DFT results

- olivine-type Mg2SiSe4, Si_i: HSE06 transition level above valence band (+4/+2) 0.54 eV, transition level below conduction band (+4/+2) 2.53 eV, transition level above valence band (+2/0) 1.37 eV, transition level below conduction band (+2/0) 1.70 eV, transition level above valence band (0/-2) 2.28 eV, transition level below conduction band (0/-2) 0.78 eV
- hexagonal diamond elemental silicon, Cu_i: HSE06 transition level above valence band (+1/0) 0.76 eV, transition level below conduction band (+1/0) 0.21 eV; vs measured: Si (Fd-3m): defect level below the conduction band 0.15 eV (for Cu, donor, interstitial Cu)
- silver orthothiophosphate (Ag3PS4) [No. 31], Br_S, site 4b at 0.22 0.66 0.57: r2SCAN with HSE06 band edges transition level above valence band (+1/-1) 1.12 eV, transition level below conduction band (+1/-1) 1.12 eV
- cassiterite (tin(IV) oxide), V_O-N_O complex: PBE0 (remark: N_O–v_O(+6) may not be converged; the host may rearrange around N_O–v_O(+6)) transition level above valence band (+6/+2) 0.58 eV
- InGa3N4 [P-43m], In vacancy: HSE06 transition level above valence band (0/-1) 1.49 eV, transition level below conduction band (0/-1) 0.65 eV, transition level above valence band (-1/-2) 1.99 eV, transition level below conduction band (-1/-2) 0.15 eV
- HfO2 [Pca21], Mg on Hf's site next to Ti on Hf's site: PBE0 (remark: the host may rearrange around Mg_Hf–Ti_Hf(0)) transition level above valence band (0/-2) 1.88 eV
- BaSb2B2O7 [R32], O vacancy, site 3b at 0 0 0.5: r2SCAN with HSE06 band edges (remark: further charges may be stable) transition level above valence band (+2/+1) 2.96 eV, transition level below conduction band (+2/+1) 0.63 eV, transition level above valence band (+1/0) 3.10 eV, transition level below conduction band (+1/0) 0.48 eV
- BiLaO4 [No. 15], O_i: r2SCAN with HSE06 band edges (remark: further charges may be stable) transition level above valence band (0/-1) 2.33 eV, transition level below conduction band (0/-1) 0.12 eV